DFT results

[RPBE] isolated Cl adatom on Rh(100) (remark: not checked against measurements): energy of adsorption from the free atom (negative for stable adsorption) = -3.200 eV
[LAK on r²SCAN geometries] a-Ga-Zn-O (cation ratio Ga:Zn = 1:1), O atom (bonded to 2 Ga and 1 Zn; 3.21 Å from the defect) at an O vacancy (charge +2; the missing O was bonded to 2 Ga and 1 Zn; nearest metals Ga at 1.8 Å, Zn at 2.5 Å, Ga at 2.6 Å, Ga at 2.7 Å and Ga at 3.4 Å) (remark: such values missed their lab check; a learned potential made the glass; includes a lasting rearrangement of the glass): ¹⁷O NMR quadrupolar coupling parameter C_Q = 4.41 MHz
[optB88-vdW//rev-vdW-DF2] reaction Cu(hfac)(vtms)* → Cu(hfac)* + vtms* on Al-terminated θ-CuAl2(001) precovered with 13.7 H per nm², 1.83 nm² cell, hfac: hexafluoroacetylacetonate, vtms: vinyltrimethylsilane, SiC5H12 (remark: the same calculation in rev-vdW-DF2 missed its lab check on clean surfaces' barriers; the barrier may be far too high, as the path may not begin at the reactant's lowest pose; the saddle has no imaginary mode on a rigid slab; the surface itself rearranges; the layer rearranges into a higher form than its reference, and a lower one may exist; may include a further rebuilding of the surface; it binds differently on the clean surface; the clean surface's value is doubtful; further bonds break past the saddle): ΔE_TS relative to the clean surface (gas-phase reference for both) = 0.91 eV
[hybrid DFT (HSE06)] 4H-silicon carbide (#186), Be–Mg defect pair (Be_Si–Mg_Si), 4H polytype, charge 0, spin 1, on the hexagonal site of Si and the hexagonal site of Si, about C1 symmetry, nucleus: Mg with 4 C at 2.13 to 2.16 Å, part of the defect, 2.13 Å from the atom with the most spin (remark: may be spin-contaminated; the isotropic part lacks core polarization): ²⁵Mg A-tensor eigenvalue closest to zero = 10.7 MHz, ²⁵Mg HFC principal component A_ii (middle in magnitude) = 11.3 MHz, ²⁵Mg principal hyperfine coupling constant of largest magnitude = 12.9 MHz
[HSE06 on r²SCAN geometries] amorphous In-Ga-Zn oxide (In:Ga:Zn = 2:1:3), In atom (bonded to 4 O; 3.06 Å from the defect) at interstitial H (charge -1; as H on metal; nearest metals Zn at 1.6 Å, In at 1.9 Å, In at 3.1 Å, In at 3.3 Å and Zn at 3.5 Å) (remark: such values missed their lab check, which had only other elements; a learned potential made the glass; usually not the lowest form at this charge): ¹¹⁵In C_Q = -136 MHz
[r²SCAN molecular dynamics] fluorinated (001) surface of monoclinic HfO₂, 7.6 bridging F per nm², with 5.7 O per nm² subsequently replaced by 2 F each, recoil ejection of F from the surface, F sitting 2.37 Å below the top atom, 3-fold coordinated to substrate Hf, one run after a 16.62 eV kick straight out along the normal, lateral cell area 1.06 nm², 0 K: potential energy change at 44.93 fs = 9.60 eV, potential energy change at 55.16 fs = 10.45 eV, potential energy change at 67.64 fs = 10.40 eV
[transition-state theory on r²SCAN+rVV10] RuAl(110) with 1.0 F per nm² on the terrace, etch step *RuF + *F → RuF2(g) (the Ru is an adatom, and takes F from the terrace), surface area of 1.00 nm² per cell (remark: not checked against measurements; r2SCAN+rVV10's magnetism here may be an artefact; the products lie above the transition state): log10 of the barrier-crossing rate constant in s⁻¹ at 25 °C = -5.4, log10 of the barrier-crossing rate constant in s⁻¹ at 250 °C = 2.2, log10 of the barrier-crossing rate constant in s⁻¹ at 600 °C = 6.2
[ωB97X-D3(BJ)] gas-phase reaction of TaBr₅ with Al(N(CH₃)₂)3 giving Ta(N(CH₃)₂)Br₄ and Al(N(CH₃)₂)2Br by ligand exchange: distance between the newly bonded Ta and N atoms in the first product = 1.90 Å, Mayer bond order of the new Ta-N bond in the first product = 1.37, charge on Ta in the first product from Hirshfeld population analysis = 0.55 e, Al-Br distance (new bond, second product) = 2.26 Å, MBO of the newly formed Al–Br bond in product 2 = 1.12, Hirshfeld charge on Al in the second product = 0.54 e
[LAK on r²SCAN geometries] a-In-Zn-O (cation ratio In:Zn = 2:1), In atom (neighbours O at 2.04, 2.12, 2.14 and 2.36 Å; H at 1.81 Å; nearest metal In at 3.09 Å; 1.81 Å from the defect) at an O vacancy holding one H (charge +1; as H on metal; the missing O was bonded to 3 In; nearest metals In at 2.0 Å, In at 2.3 Å, In at 2.4 Å, In at 3.1 Å and In at 3.2 Å) (remark: such values missed their lab check, which had only other elements; a learned potential made the glass; the structure isn't a minimum in HSE06): ¹¹⁵In C_Q = -179 MHz, EFG asymmetry parameter η = 0.61
[RPBE ΔSCF on r²SCAN+rVV10 geometries] pristine TiN (100) facet, surface Ti atom (bonded to 5 N, and to Cl of the adsorbate; 0.1 Å below the adsorbate-free surface's top heavy atom; one of 3 alike) beside reacted SiMeCl3 (split into CH3Cl2Si (on Ti) and Cl (on Ti)), θ = 0.86 nm⁻² (remark: its lab check passed, but had no case like this; its calibration, in a metal, may not carry over; other products may be lower): Ti 2p3/2 binding energy (referenced to the Fermi level, calibrated to one measured line) = 454.95 eV
[harmonic transition-state theory on RPBE//rev-vdW-DF2] surface reaction Ti(CH₃)Cl₃* + SiCl₃* → Ti(CH₃)Cl₂* + SiCl₄* on the Si-terminated C49-TiSi₂(021) surface (axes a < c < b) (remark: an adsorbed state has a lower form, perhaps behind a barrier; the path may rise further; only an estimate, as no saddle converged; further bonds break past the saddle): common logarithm of the rate constant of the forward reaction in s⁻¹ per site, at 200 °C and unit coverages = 7.0, common logarithm of the rate constant of the forward reaction in s⁻¹ per site, at 300 °C and unit coverages = 7.8, common logarithm of the rate constant of the forward reaction in s⁻¹ per site, at 400 °C and unit coverages = 8.4
[DFT (r2SCAN)] ZnO in the flat-layer P6_3/mmc-type hexagonal structure (planarity imposed), with Li on 4.17% and Sc on 4.17% of cation sites, zero external stress, random alloy modelled by one Zn₄₄Li₂Sc₂O₄₈ SQS (remark: not checked against measurements): total energy relative to the wurtzite structure = 90.7 meV per formula unit